Calculated properties

Formula  Space group  Theory  Logarithmic volume derivative of the magnetic moment  Hydrostatic bulk modulus [GPa]
Pt₅NiV₄  P4/mmm, #123  DFT (r2SCAN)  5.97  223
Ga₂RuCa₆  P-62m, #189  DFT (r2SCAN)  6.15  35.4